When a neutral vacant Zr site (site 2 of 2) in a sheet of zirconium tantalum selenide Zr$_{3}$TaSe$_{8}$ (calculated in a cell of 36 atoms) is calculated with r2SCAN+D3(BJ), the work function is 5.94 eV.

We ran r2SCAN meta-GGA on intermetallic MgLaSn$_{6}$ [P4/mmm, tetragonal] and found that its density of states within about 0.4 eV of the Fermi level is 0.418 states/eV per atom.

When the (1 0 1) facet of L10 AuCu (slab thickness = 19.9 Å) is calculated with DFT-LDA, the density of states within about 0.2 eV of the Fermi level is 0.291 states/eV per atom.

We ran HSE06 hybrid DFT on the (0 1 0) facet of intermetallic BaPt$_{2}$InSn [P2$_{1}$/m, monoclinic] (slab thickness = 4.7 Å) and found that its theoretical band gap is 0.00 eV.

When the (0 0 1) facet of Ti$_{6}$C$_{2}$O [P4$_{2}$/mnm, tetragonal] (slab thickness = 18.3 Å) is calculated with r2SCAN+D3(BJ)-ATM, the density of states within about 0.2 eV of the Fermi level is 0.654 states/eV per atom.

We ran SevenNet-0 (machine-learned potential) on neutral S on the Nb site in Nb$_{2}$Pt$_{3}$S$_{8}$Se$_{2}$ [P-3m1, trigonal] (45-atom cell, chemical potentials of the pure elements) (remark: doubtful: it includes the strain energy of another functional's geometry) and found that its formation energy is 3.59 eV.

We ran HSE06 hybrid DFT on the (0 1 0) facet of sodium platinum sulfide Na$_{2}$PtS$_{2}$ [Immm, orthorhombic] (slab thickness = 6.6 Å) and found that its electron affinity is 2.87 eV.

When Sn-site Lu (10-fold site) in intermetallic Pt$_{2}$Sn$_{3}$ [P6$_{3}$/mmc, hexagonal] (16.7% Lu doping) is calculated with r2SCAN meta-GGA, the density of states within about 0.4 eV of the Fermi level is 0.272 states/eV per atom.

We ran r2SCAN meta-GGA on BGe$_{5}$N$_{8}$ [P1, triclinic] (well-separated dopants) (remark: doubtful: the reference from which the result counts may be unsound) and found that its interaction energy of the pair (negative for attraction) is -0.270 eV.

We ran r2SCAN meta-GGA on the (0 0 1) facet of hafnium zirconium carbide Hf$_{2}$Zr$_{2}$C$_{3}$ [P-1, triclinic] (slab thickness = 11.2 Å) and found that its mean distance to the nearest neighbour is 2.231 Å, its distance between the film's outermost nuclei is 9.576 Å and its shortest distance between two atoms is 2.198 Å.

When the yttrium scandium telluride YScTe [P4/nmm, tetragonal] is calculated with BLYP (remark: doubtful: it includes the strain energy of another functional's geometry), the formation energy is -0.78 eV/atom.

When Cu$_{4}$Zn$_{2}$SiGeS$_{8}$ [Amm2, orthorhombic] is calculated with GGA-PBEsol, the volume is 18.0 Å³/atom.

When the (1 1 0) facet of wolframite-type nickel tungstate (slab thickness = 7.1 Å) is calculated with HSE06 hybrid DFT (remark: not the ground state), the electron affinity is 5.33 eV.

When 12R-Ba$_{4}$ZrRu$_{3}$O$_{12}$ is calculated with BEEF-vdW, the magnetic moment is 0.20 μB/atom.

We ran PET-OMAD-S (machine-learned potential) on CaPd2SiP [I4mm] and found that its shear modulus (Hill average) is 48.30 GPa, its Young's modulus (Hill average) is 127.2 GPa, its elastic constant C11 is 175.0 GPa, its elastic constant C12 is 65.03 GPa, its elastic constant C13 is 94.53 GPa and its elastic constant C33 is 198.0 GPa.

When the hafnium zirconium niobium nitride Hf$_{2}$ZrNbN$_{4}$ [I-4m2, tetragonal] is calculated with PET-OMAD-S (machine-learned potential), the lowest optical phonon at the zone centre (negative if imaginary) is -46.56 cm⁻¹.

When a neutral vacant Bi site in In$_{2}$PBi [I-42d, tetragonal] (calculated in a cell of 32 atoms) is calculated with HSE06 hybrid DFT, the theoretical widest gap near the Fermi level is 0.292 eV and the theoretical gap between filled and empty levels is 0.000 eV.

We ran r2SCAN meta-GGA on a neutral vacant Ba site (next to 2 Au and 10 Zn) in intermetallic Ba$_{2}$AuZn$_{3}$ [Fmmm, orthorhombic] (calculated in a cell of 36 atoms) and found that its mean outward shift of the defect site's first shell of neighbours is -0.030 Å and its largest shift of a host atom is 0.080 Å.

We ran OFR2 on the manganese iron arsenide Mn$_{2}$FeAs [F-43m, cubic] (remark: doubtful: it includes the strain energy of another functional's geometry) and found that its formation energy is -0.07 eV/atom.

We ran HSE06 hybrid DFT on the (110) surface of Sc5RuPd4 [P4/mmm] (6.9 Å film) (remark: doubtful) and found that its density of states within about 0.2 eV of the Fermi level is 0.546 states/eV per atom.

When the (1 1 0) facet of intermetallic Mg$_{2}$AuSn [P4/mmm, tetragonal] (slab thickness = 13.8 Å) is calculated with GGA-PBEsol, the density of states within about 0.2 eV of the Fermi level is 0.354 states/eV per atom.

We ran TASK on the (11-20) surface of Cs2AgAuTe2 [P-6m2] (4.7 Å film) and found that its ionization potential is 3.64 eV.

When Ga5P2As3 [Imm2] is calculated with r2SCAN+D3(BJ), the electron effective mass is 0.08 m_e.

When the zirconium tungsten cobalt silicide ZrWCoSi$_{2}$ [I-4m2, tetragonal] is calculated with BEEF-vdW (remark: doubtful: it includes the strain energy of another functional's geometry), the formation energy is -0.34 eV/atom.

We ran HSE06 hybrid DFT on chalcopyrite CdSiSb$_{2}$ and found that its shear modulus (Hill average) is 27.35 GPa, its Young's modulus (Hill average) is 69.83 GPa, its elastic constant C11 is 78.91 GPa, its elastic constant C12 is 38.52 GPa, its elastic constant C13 is 40.55 GPa and its elastic constant C33 is 72.07 GPa.

When Ga-site Pb in zirconium gallium antimonide Zr$_{2}$GaSb$_{3}$ [P-4m2, tetragonal] (substitution level 1/4) is calculated with r2SCAN meta-GGA, the lattice constant a is 3.975 Å, the lattice constant c is 8.788 Å, the mean distance from the doped site to its 8 nearest neighbours is 3.001 Å and the change in volume per atom is 2.425 %.

When Hf substituting for Ti (12-fold site) in Ti6CuGa2 [P-62m] (1 in 18) is calculated with PET-OMat-S (machine-learned potential), the substitution energy is 0.07 eV.

We ran GGA-PBEsol on intermetallic Fe$_{8}$Co [I4/mmm, tetragonal] (remark: without LO-TO splitting) and found that its highest zone-center phonon is 324 cm-1.

We ran GGA-PBEsol on the vanadium indium oxide VIn$_{3}$O$_{6}$ [R3, rhombohedral] and found that its volume is 12.0 Å³/atom.

When the (0 1 0) facet of Ba$_{2}$Ir$_{2}$BGe$_{2}$ [C2/m, monoclinic] (slab thickness = 8.6 Å) is calculated with GGA-PBEsol, the work function is 3.60 eV.

When Sb-site Sn (site 2 of 2) in In$_{3}$GaP$_{2}$Sb$_{2}$ [P1, triclinic] (substitution level 1/8) is calculated with WC (remark: doubtful: it includes the strain energy of another functional's geometry), the substitution energy is 0.60 eV.

When the (1 1 0) facet of intermetallic MoCo$_{3}$Al$_{2}$ [P4/mmm, tetragonal] (slab thickness = 9.7 Å) is calculated with MACE-MPA-0 (machine-learned potential), the surface energy is 2.27 J/m2.